Computed values

* wurtzite AlN with 16.7% Sc on the cation sublattice, (0001) film, +1% epitaxial strain, one Al40Sc8N48 SQS supercell: r2SCAN+rVV10 (remark: not checked against measurements) static permittivity perpendicular to c (at fixed strain) 8.76, static permittivity along c (at fixed strain) 11.40
* AlN (wurtzite), Mg content 16.7% and Hf content 16.7% of cation sites, (0001) film, -3% epitaxial strain, one Al32Mg8Hf8N48 SQS supercell: DFT (PBEsol) (remark: not checked against measurements) static permittivity perpendicular to c (at fixed strain) 9.32, static permittivity along c (at fixed strain) 11.31
* wurtzite Al0.75Sc0.25N with 8.33% B on the cation sublattice, (0001) film, +2% epitaxial strain, one Al32Sc12B4N48 SQS supercell: r2SCAN+rVV10 (remark: not checked against measurements) static permittivity perpendicular to c (at fixed strain) 9.91, static permittivity along c (at fixed strain) 13.41
* AlN (wurtzite), Ca content 25% and Ge content 25% of cation sites, unstressed, disorder represented by a single Al24Ca12Ge12N48 quasirandom cell: r2SCAN+rVV10 static permittivity perpendicular to c (at fixed strain) 10.26, static permittivity along c (at fixed strain) 11.33